{"compound": "Pb3SiO8", "space_group": "Cmmm, #65", "system": "using the Sn3SiO8 cell parameters", "method": "r²SCAN", "average nearest-neighbour interatomic distance [angstrom]": 1.873, "mean bond length between the Pb site and its 6 nearest neighbours [angstrom]": 2.083}
{"compound": "Zn2Y3Si", "space_group": "P4/mmm, #123", "system": "using the Y3Zn2Ga cell parameters", "method": "r²SCAN", "average nearest-neighbour interatomic distance [angstrom]": 3.054, "mean bond length between the Si site and its 8 nearest neighbours [angstrom]": 3.070}
{"compound": "NbAsS", "space_group": "Immm, #71", "system": "using the NbPS cell parameters", "method": "r²SCAN", "average nearest-neighbour interatomic distance [angstrom]": 2.454, "mean bond length between the As site and its 6 nearest neighbours [angstrom]": 2.547}
{"compound": "K2GeCl6", "space_group": "I4/m, #87", "system": "under +3% shear between [100] and [001]", "method": "r²SCAN", "average nearest-neighbour interatomic distance [angstrom]": 2.527, "shortest Cl–neighbor distance in the first coordination shell [angstrom]": 2.305, "distance from Cl to its farthest first-shell neighbor [angstrom]": 2.310}
{"compound": "AlB2N3", "space_group": "P3m1, #156", "system": "+1% strain along the [11-20] axis, no transverse cell relaxation", "method": "r²SCAN", "average nearest-neighbour interatomic distance [angstrom]": 1.593, "shortest N–neighbor distance in the first coordination shell [angstrom]": 1.523}
{"compound": "CaLaGa4", "space_group": "Imm2", "method": "r²SCAN", "average nearest-neighbour interatomic distance [angstrom]": 2.803, "unit-cell parameter a [angstrom]": 4.379, "lattice constant b [angstrom]": 7.231, "lattice constant c [angstrom]": 8.382, "average Ga-site bond length (first coordination sphere) [angstrom]": 2.907}
{"compound": "Sr2Ba2As2O", "space_group": "I4/mmm, #139", "system": "using the Ba2Ca2As2O cell parameters", "method": "GGA-PBEsol", "average nearest-neighbour interatomic distance [angstrom]": 2.755, "mean bond length between the Sr site and its 2 nearest neighbours [angstrom]": 2.332}
{"compound": "Ru3WTi4", "space_group": "P4/mmm, #123", "system": "using the Ti4WCo3 cell parameters", "method": "r²SCAN", "average nearest-neighbour interatomic distance [angstrom]": 2.601, "mean bond length between the Ru site and its 14 nearest neighbours [angstrom]": 2.774}
{"compound": "L12 AgPt3", "system": "+1.6% strain along the [001] axis, no transverse cell relaxation", "method": "r²SCAN", "average nearest-neighbour interatomic distance [angstrom]": 2.806, "shortest Ag–neighbor distance in the first coordination shell [angstrom]": 2.806, "distance from Ag to its farthest first-shell neighbor [angstrom]": 2.829}
{"compound": "KRhSe2", "space_group": "R3m", "system": "+3% biaxial strain in the (0001) plane, other dimensions held", "method": "HSE", "average nearest-neighbour interatomic distance [angstrom]": 2.744, "shortest Se–neighbor distance in the first coordination shell [angstrom]": 2.555, "distance from Se to its farthest first-shell neighbor [angstrom]": 2.559}
{"compound": "Cu2CaSiAs", "space_group": "I4mm, #107", "system": "using the CaPd2SiAs cell parameters", "method": "r²SCAN", "average nearest-neighbour interatomic distance [angstrom]": 2.565, "mean bond length between the Cu site and its 4 nearest neighbours [angstrom]": 2.486}
{"compound": "AgIrSc2", "space_group": "Fm-3m, #225", "system": "using the Sc2IrCu cell parameters", "method": "r²SCAN", "average nearest-neighbour interatomic distance [angstrom]": 2.790, "mean bond length between the Ag site and its 8 nearest neighbours [angstrom]": 2.790}
{"compound": "FeB-type TiSi", "space_group": "Pnma, #62", "system": "under +3.38% shear between [100] and [010]", "method": "r²SCAN", "average nearest-neighbour interatomic distance [angstrom]": 2.456, "shortest Si–neighbor distance in the first coordination shell [angstrom]": 2.380, "distance from Si to its farthest first-shell neighbor [angstrom]": 2.753}
{"compound": "TiPd2Cu", "space_group": "I4/mmm", "system": "on the lattice of HfPd2Cu", "method": "r²SCAN", "average nearest-neighbour interatomic distance [angstrom]": 2.775, "mean bond length between the Ti site and its 12 nearest neighbours [angstrom]": 2.784}
{"compound": "ZrTa2W3", "space_group": "P4/mmm", "system": "on the lattice of ZrTa2Nb3", "method": "r²SCAN", "average nearest-neighbour interatomic distance [angstrom]": 2.862, "average W-site bond length (first coordination sphere) [angstrom]": 3.063}
{"compound": "SnZrTiC", "space_group": "P6_3mc, #186", "system": "using the ScZrSnC cell parameters", "method": "r²SCAN", "average nearest-neighbour interatomic distance [angstrom]": 2.469, "mean bond length between the Ti site and its 3 nearest neighbours [angstrom]": 2.218}
{"compound": "CuAl", "space_group": "P6/mmm, #191", "system": "+2.4% strain along the [1-100] axis, no transverse cell relaxation", "method": "r²SCAN", "average nearest-neighbour interatomic distance [angstrom]": 2.508, "shortest Al–neighbor distance in the first coordination shell [angstrom]": 2.497, "distance from Al to its farthest first-shell neighbor [angstrom]": 2.542}
{"compound": "SnAg2MgSe4", "space_group": "P-42m, #111", "system": "using the MgAg2SnS4 cell parameters", "method": "r²SCAN", "average nearest-neighbour interatomic distance [angstrom]": 2.477, "mean bond length between the Se site and its 4 nearest neighbours [angstrom]": 2.495}
{"compound": "GaIn5As2Sb4", "space_group": "C2, #5", "system": "ε_biax = +4.5% in the (001) plane, all other strains zero", "method": "r²SCAN", "average nearest-neighbour interatomic distance [angstrom]": 2.739, "shortest As–neighbor distance in the first coordination shell [angstrom]": 2.599, "distance from As to its farthest first-shell neighbor [angstrom]": 2.784}
{"compound": "SnMgZr4", "space_group": "I422, #97", "system": "using the Zr4AlSn cell parameters", "method": "r²SCAN", "average nearest-neighbour interatomic distance [angstrom]": 2.831, "mean bond length between the Mg site and its 10 nearest neighbours [angstrom]": 2.938}
{"compound": "Sc2N", "space_group": "P-3m1, #164", "system": "using the Sc2O cell parameters", "method": "r²SCAN", "average nearest-neighbour interatomic distance [angstrom]": 2.213, "mean bond length between the N site and its 6 nearest neighbours [angstrom]": 2.213}
{"compound": "Zn2RhCa", "space_group": "R3m, #160", "system": "using the CaAgZn2 cell parameters", "method": "r²SCAN", "average nearest-neighbour interatomic distance [angstrom]": 2.640, "mean bond length between the Rh site and its 10 nearest neighbours [angstrom]": 2.851}
{"compound": "Sn3CdSe4", "space_group": "P4/mmm, #123", "system": "under +4.5% shear between [100] and [001]", "method": "r²SCAN", "average nearest-neighbour interatomic distance [angstrom]": 2.886, "shortest Se–neighbor distance in the first coordination shell [angstrom]": 2.829, "distance from Se to its farthest first-shell neighbor [angstrom]": 3.082}
{"compound": "PtHfSe3Te", "space_group": "P3m1, #156", "system": "ε_biax = +1.5% in the (0001) plane, all other strains zero", "method": "r²SCAN+D3(BJ)", "average nearest-neighbour interatomic distance [angstrom]": 2.642, "shortest Pt–neighbor distance in the first coordination shell [angstrom]": 2.574, "distance from Pt to its farthest first-shell neighbor [angstrom]": 2.632}
{"compound": "Cu3Au3Ti2ZrHf3", "space_group": "Cmm2, #35", "system": "+2.4% strain along the [001] axis, no transverse cell relaxation", "method": "r²SCAN", "average nearest-neighbour interatomic distance [angstrom]": 2.755, "shortest Hf–neighbor distance in the first coordination shell [angstrom]": 2.765, "distance from Hf to its farthest first-shell neighbor [angstrom]": 3.453}
{"compound": "Pb2ScNaO6", "space_group": "R3, #146", "system": "ε_biax = +1% in the (10-10) plane, all other strains zero", "method": "r²SCAN", "average nearest-neighbour interatomic distance [angstrom]": 2.143, "shortest Pb–neighbor distance in the first coordination shell [angstrom]": 2.132, "distance from Pb to its farthest first-shell neighbor [angstrom]": 2.296}
{"compound": "In3Al2P4Sb", "space_group": "Imm2", "system": "on the lattice of In3Al2As4Sb", "method": "r²SCAN", "average nearest-neighbour interatomic distance [angstrom]": 2.564, "mean bond length between the P site and its 4 nearest neighbours [angstrom]": 2.577}
{"compound": "Re2NbZr", "space_group": "P4/mmm, #123", "system": "under +2.25% shear between [100] and [001]", "method": "r²SCAN", "average nearest-neighbour interatomic distance [angstrom]": 2.765, "shortest Zr–neighbor distance in the first coordination shell [angstrom]": 2.828, "distance from Zr to its farthest first-shell neighbor [angstrom]": 2.871}
{"compound": "Cd2Rh3Sb", "space_group": "P-3m1, #164", "system": "using the Rh3Zn2Sb cell parameters", "method": "r²SCAN", "average nearest-neighbour interatomic distance [angstrom]": 2.627, "mean bond length between the Cd site and its 14 nearest neighbours [angstrom]": 2.835}
{"compound": "IrHf", "space_group": "P4/mmm, #123", "system": "using the NbIr cell parameters", "method": "r²SCAN", "average nearest-neighbour interatomic distance [angstrom]": 2.800, "mean bond length between the Hf site and its 12 nearest neighbours [angstrom]": 2.820}
{"compound": "V6Pb2BaO18", "space_group": "C2, #5", "system": "under +3% shear between [001] and [010]", "method": "HSE", "average nearest-neighbour interatomic distance [angstrom]": 1.767, "shortest O–neighbor distance in the first coordination shell [angstrom]": 1.619, "distance from O to its farthest first-shell neighbor [angstrom]": 1.809}
{"compound": "HfZrMn4", "space_group": "F-43m", "system": "+1% uniaxial strain along [110], other dimensions held", "method": "GGA-PBEsol", "average nearest-neighbour interatomic distance [angstrom]": 2.581, "shortest Zr–neighbor distance in the first coordination shell [angstrom]": 2.860, "distance from Zr to its farthest first-shell neighbor [angstrom]": 3.006}